With HSE, we obtain for neutral V_Ir (site 4 of 4) in tetragonal W₂Ir₉Pt in P4/mmm, #123 (48-atom supercell, referenced to the pure elements) (remark: doubtful: it includes the strain energy of another functional's geometry) a ΔEf of 2.82 eV.

With PET-OMat-S (machine-learned potential), we obtain for La2Pd2Pt2AgGa3 in I212121 a bulk modulus B of 97 GPa.

With PET-OMat-S (machine-learned potential), we obtain for monoclinic Pd₂AsTe in P2₁/c, #14 a ΔHf of -0.35 eV/atom.

Calculations on the (100) surface of monoclinic Ta₂PtPd₄ in C2/m, #12 (film 8.9 angstroms in thickness) with GGA-PBEsol yield a surface energy per unit area of 2.37 J/m2.

Calculations on Nb2O5 in C2/m with HSE (remark: doubtful: a label or description may not fit the structure that was computed) yield a unit cell dimension b of 6.668 Å, a crystallographic density Dx of 3.573 g cm⁻³, an angle between the a and c axes of the conventional cell of 129.9 deg and an average distance d_avg from Nb to the 5 nearest atoms of 1.921 Å. Measurements on Nb2O5 (phase not stated) find a density of 4.568 g/cm³ (single crystal, specific gravity, crystals from hydrosulphate fusion).

Calculations on neutral V_S (next to 3 Al and 1 Ga) in a sheet of GaAlS₃ (20 atoms per supercell) with mTASK (remark: doubtful) yield an E_vac − E_VBM of 6.46 eV.

Calculations on a neutral Si vacancy (site 2 of 5) in Sn2Si5 in C2/m (42-atom cell, Sn-rich) with LDA (remark: doubtful) yield a ΔEf of 1.73 eV.

Calculations on N_O (site 4 of 4) in tetragonal BaSr₂Ti₃O₉ in P4/mmm, #123 (11.1% N substitution) with r²SCAN yield a unit-cell parameter a of 3.943 Å, a c-axis length of 11.96 Å and a volume change per atom of 1.239 %.

With HISS, we obtain for Fe_W (next to 1 S) in monoclinic NbW₃S₄Te₄ in Pm, #6 (substituted fraction x = 1/6) a net spin magnetisation per cell of 2 μ_B and a largest local spin magnetic moment μ_spin of 3.193 μ_B.

Calculations on trigonal ZrSn₃S₅Se₃ in P3m1, #156 with LC-ωPBE yield a calculated largest Eg near the Fermi energy of 6.433 eV and a calculated occupied-unoccupied gap of 6.433 eV.

Calculations on Sb substituting for V in Ta2VO6 in P42/mnm (1 in 4) with r2SCANh (remark: not the ground state; doubtful: the moment doesn't fit the electron count, so bands are partly filled on this k-mesh) yield a calculated largest Eg near the Fermi energy of 0.881 eV, a calculated occupied-unoccupied gap of 0.000 eV, a net spin magnetisation per cell of 9.75 μ_B and a largest local spin magnetic moment μ_spin of 2.342 μ_B.

Calculations on orthorhombic HfPd₆Zn₅ in Cmmm, #65 with HSE yield a calculated electronic band gap of 0.00 eV.

With HSE, we obtain for monoclinic Mg₅NiO₆ in C2/m, #12 a calculated largest Eg near the Fermi energy of 5.194 eV, a calculated occupied-unoccupied gap of 5.194 eV and a largest local spin magnetic moment μ_spin of 1.698 μ_B.

With PET-OMAD-S+D3(BJ) (machine-learned potential), we obtain for orthorhombic Al₃As₂Sb in Pmn2₁, #31 (remark: without LO-TO splitting) a highest Γ-point phonon frequency of 372 cm^-1.

Calculations on Ge_Te in 1T-hafnium(IV) telluride (substituted fraction x = 1/18) with MS0 (remark: doubtful: it includes the strain energy of another functional's geometry) yield a substitutional energy of 2.51 eV.

Calculations on Ag_Ni (next to 4 Fe, 4 Ni and 4 Zn) in tetragonal FeNi₄Zn₃ in P4/mmm, #123 (25% Ag substitution) with HSE (remark: doubtful: it relaxed to a cell whose proportions differ from the given one's by over 8%) yield a DOS near EF (about ±0.4 eV) of 0.256 states/eV per atom, an electron spin polarization in an energy window around EF of -15.11 %, a net spin magnetisation per cell of 4.057 μ_B and a largest local spin magnetic moment μ_spin of 3.400 μ_B.

Calculations on the (110) surface of tetragonal ScPt₂Zn in P4/mmm, #123 (film 7.0 angstroms in thickness) with r²SCAN yield a work function Φ of 4.38 eV.

With HSE, we obtain for rhombohedral BaSb₂AlGaO₇ in R3, #146 a crystallographic density Dx of 4.587 g cm⁻³, a mean nearest-neighbour distance of 1.896 Å, a unit-cell parameter a of 5.494 Å, a c-axis length of 24.50 Å, an average distance d_avg from Al to the 4 nearest atoms of 1.756 Å and an average distance d_avg from Ga to the 4 nearest atoms of 1.835 Å.

Calculations on Cr_V (next to 3 S and 3 Se) in triclinic V₂Pt₂S₃Se₅ in P1, #1 (substituted fraction x = 1/4) with HSE yield a calculated largest Eg near the Fermi energy of 0.413 eV, a calculated occupied-unoccupied gap of 0.413 eV, a net spin magnetisation per cell of 5 μ_B and a largest local spin magnetic moment μ_spin of 2.931 μ_B.

With GGA-PBEsol, we obtain for the (101̄0) surface of hexagonal Zr₃Rh₂AuAl₃ in P6̄2m, #189 (film 18.8 angstroms in thickness) a calculated electronic band gap of 0.00 eV.

Calculations on a neutral W-on-Ru antisite in WRuCo2 in P4/mmm (32-atom cell) with GGA-PBEsol yield a DOS near EF (about ±0.4 eV) of 0.863 states/eV per atom.

Calculations on Ag7Sn in Fm-3m with r²SCAN yield a unit-cell parameter a of 8.317 Å.

Calculations on Te_Sb (site 4 of 4) in rhombohedral In₃AlSb₄ in R3m, #160 (substituted fraction x = 1/16) with GGA-PBEsol yield a calculated occupied-unoccupied gap of 0.000 eV.

With r²SCAN, we obtain for neutral Oᵢ in monoclinic In₂NP in Cm, #8 (36-atom supercell, referenced to the pure elements) a ΔEf of -1.53 eV.